Calculated properties

Crystal & System & Functional & Remark & Result \\
\hline
Br* on a-Al$_{2}$O$_{3}$, OH density 7.2 nm⁻² & at an adsorbate coverage of 0.90 per square nanometre & r2SCAN+rVV10 in VASP & not checked against measurements; one small patch, and a learned potential made the glass; the surface is metastable, as it has a lower form & adsorption energy, negative when adsorption is favourable -1.06 eV; adsorption energy referenced to half a gas-phase Br$_{2}$ molecule 0.09 eV \\
Hf(OMe)4 adsorbed on α-cristobalite SiO2(101) with 4.9 single silanols per nm² & 0.61 intact molecules per nm² & r2SCAN+rVV10 & - & adsorbate charge state from Bader charge analysis (net charge, electron gain negative) 0.07 e; E$_{vac}$(after adsorption) − E$_{vac}$(before adsorption) -0.21 eV \\